Simulation summary

Ca3Pt9B2As (P-3m1) | r2SCAN meta-GGA | 4p orbital population per As atom (occupied states): 3.7 | occupied As 4p band center relative to the Fermi level: -5.11 eV